At the r2SCAN level, BaPtGeO₆ (P312, #149) shows a shear modulus of 39.8 GPa, a tensile modulus of 106 GPa, a Poisson ratio of 0.33, a ρ of 6.30 g/cc, a B of 94.7 GPa and a universal anisotropy factor AU of 1.4.

At the r2SCAN level, Pd₈AlP₂ (C2/m, #12) shows a plasma energy ħω_p of 3.90 eV, a Fermi-surface rms average of vF of 5.18 ×10⁵ m/s, a ρ·λ of 17.9 ×10⁻¹⁶ Ω m², a ħω_p,min of 3.55 eV, a largest intraband plasma frequency of 4.15 eV and an electrical resistivity times electron mean free path (ρ·λ) for transport along the best axis of 16.1 ×10⁻¹⁶ Ω m².

At the r2SCAN level, HfZr3C2Se2 (P3m1) shows a wavelength at the reflectance minimum of 390 nm and a minimum reflectance of the dip of 30 %.

At the HSE06 level, La2EuS4 (I-42d) shows a calculated minimum vertical gap between the valence and conduction bands of 1.78 eV.

According to HSE06, FeRu (P4/mmm, #123) has a calculated Eg of 0.00 eV.

According to r2SCAN, Ti4CBi2 (I4/mmm) has a Bi 6p orbital occupancy per atom of 3.8 and a Bi 6p-band center vs. EF (occupied states) of -3.47 eV.

According to r2SCAN, SrNi₂Ir₃ (P6/mmm, #191) has a lightness (L*) of 85, a CIELAB a* (+ red, − green) of 0.00, a b* coordinate in CIELAB colour space of -3 and a C* (CIELAB color) of 4.

According to r2SCAN+rVV10, AgSn₂Te₄ (R3̄m, #166) has a wavelength at the reflectance minimum of 520 nm and a minimum reflectance of the dip of 38 %.

At the r2SCAN+U+rVV10 shifted to the HSE06 gap level, Rb₂CaVCl₆ (Fm3̄m, #225) shows a photon energy at which the direct absorption coefficient reaches 10 μm⁻¹ of 5.40 eV, an α at 589 nm (direct transitions only) of 0.00 per μm and an ideal solar cell efficiency η (thickness L = 0.5 μm, direct absorption) of 0.0 %.

According to r2SCAN+rVV10, Ce2SiBr2 (R-3m) has a zz component of the Si electric-field-gradient tensor in its principal axis system of -0.27 ×10²¹ V/m², a ηQ(Si) of 0.00, a zz component of the Br electric-field-gradient tensor in its principal axis system of -1.92 ×10²¹ V/m², a ηQ(Br) of 0.00, a Br NQCC (absolute value) of 14.4 MHz and a highest Br NQR frequency of 7.18 MHz.

At the r2SCAN level, ScMgGe (P6̄2m, #189) shows a lightness (L*) of 77, a CIELAB a* (+ red, − green) of -1, a b* coordinate in CIELAB colour space of -3 and a C* (CIELAB color) of 3.

At the r2SCAN level, mullite-type PbAlO(BO₃) shows an average Bader volume of Pb of 22.9 Å^3, an average Bader volume of Al of 3.2 Å^3, an average Bader volume of B of 1.6 Å^3 and an average Bader volume of O of 13.4 Å^3.